Computed values

[PBEsol] InGaAlN3 (Cm): lowest optical phonon at the zone centre (negative if imaginary) = 135.2 cm⁻¹
[PET-MAD-S 1.6 (machine-learned potential)] NbSe2 (niobium diselenide), freestanding sheet, -1.2% biaxial strain in its plane: lowest optical phonon at the zone centre (negative if imaginary) = 111.8 cm⁻¹
[SevenNet-l3i5 (machine-learned potential)] Ba2NbSnO6 (P4/mmm): lowest optical phonon at the zone centre (negative if imaginary) = 74.36 cm⁻¹
[GFN1-xTB (tight binding)] ordered Si0.5Ge0.5 (Pmma): lowest optical phonon at the zone centre (negative if imaginary) = 82.97 cm⁻¹
[PET-OMat-S (machine-learned potential)] Ni2PBr (P-4m2): lowest optical phonon at the zone centre (negative if imaginary) = 106.0 cm⁻¹
[LDA] InGaSe2 (R3m), +4.5% uniaxial strain along [1-100], other dimensions held: lowest optical phonon at the zone centre (negative if imaginary) = 45.46 cm⁻¹
[MACE-MPA-0 (machine-learned potential)] Pt2Ir2GeSi3 (Pm): lowest optical phonon at the zone centre (negative if imaginary) = 55.46 cm⁻¹
[MACE-MPA-0 (machine-learned potential)] Cr3Nb3Si2 (R32): lowest optical phonon at the zone centre (negative if imaginary) = 137.2 cm⁻¹
[PET-OMAD-S (machine-learned potential)] β-tin silicon: lowest optical phonon at the zone centre (negative if imaginary) = 140.6 cm⁻¹
[GFN1-xTB (tight binding)] BiTe (bismuth monotelluride) (Fm-3m), +1.5% biaxial strain in the (110) plane: lowest optical phonon at the zone centre (negative if imaginary) = 151.9 cm⁻¹
[MACE-MPA-0 (machine-learned potential)] ordered Ge0.25Si0.75 (P3m1), -1.6% uniaxial strain along [0001]: lowest optical phonon at the zone centre (negative if imaginary) = 114.0 cm⁻¹
[LDA] Sr2InPO6 (Fm-3m): lowest optical phonon at the zone centre (negative if imaginary) = -109.6 cm⁻¹
[PBE+D3(BJ)] ZnSnO3 (R32): lowest optical phonon at the zone centre (negative if imaginary) = 90.52 cm⁻¹
[PET-OMat-S (machine-learned potential)] BaFe2TiO6 (P4/mmm): lowest optical phonon at the zone centre (negative if imaginary) = -328.8 cm⁻¹
[PET-MAD-S 1.6 (machine-learned potential)] tetragonal tungsten disilicide, -3.6% biaxial strain in the (001) plane, other dimensions held: lowest optical phonon at the zone centre (negative if imaginary) = 327.5 cm⁻¹
[PBEsol] ordered Hf0.75Ti0.25O2 (I-42m): lowest optical phonon at the zone centre (negative if imaginary) = 68.86 cm⁻¹, mean electronic relative permittivity = 5.468, long-wavelength refractive index (mean over directions) = 2.338, birefringence (extraordinary less ordinary index) = -0.133